DFT results

Mn2AuN (R-3m), neutral Au monovacancy, 28-atom cell, from the pure elements by MACE-MPA-0 (machine-learned potential) → formation enthalpy 0.8 eV
Ta3NbMo2 (P4/mmm), neutral Mo monovacancy, 24-atom cell, from the pure elements by GGA-PBEsol → formation enthalpy 3.4 eV
Ga6AlSb7 (P1), neutral Ga vacancy (site 4 of 6), 28-atom cell, from the pure elements by GGA-PBEsol → formation enthalpy 2.0 eV
Pd4Ni2Ge2Si (Amm2), neutral Si monovacancy, 36-atom cell, from the pure elements by r2SCAN+rVV10 → formation enthalpy 3.5 eV
La3HfSb5 (P63/mcm), neutral Sb-on-Hf antisite, 36-atom cell, from the pure elements by MACE-MPA-0 (machine-learned potential) → formation enthalpy 2.5 eV
HfTi2N3 (P4/nmm), neutral Hf monovacancy, 48-atom cell, from the pure elements by PET-OMAD-S (machine-learned potential) → formation enthalpy 2.9 eV
Ba6RhSb2 (P31m), neutral Sb self-interstitial, 27-atom cell, from the pure elements by r²SCAN (remark: doubtful: it includes the strain energy of another functional's geometry) → formation enthalpy -2.2 eV
Al2PAs (P3m1), neutral P monovacancy (site 2 of 4), 64-atom cell, from the pure elements by r²SCAN → formation enthalpy 4.6 eV
SrCa2Al (P4/mmm), neutral Sr monovacancy, 32-atom cell, from the pure elements by r²SCAN → formation enthalpy 0.8 eV
MgRh2ZnGa2 (P-3m1), neutral Mg monovacancy, 36-atom cell, from the pure elements by MACE-MPA-0 (machine-learned potential) → formation enthalpy 0.3 eV
Li2RhGa (F-43m), neutral Rh monovacancy, 32-atom cell, from the pure elements by HSE (remark: doubtful: it includes the strain energy of another functional's geometry) → formation enthalpy 1.6 eV
CsH4AlO2F4 (C2/c), neutral H self-interstitial, 24-atom cell, from the pure elements by HSE → formation enthalpy 2.6 eV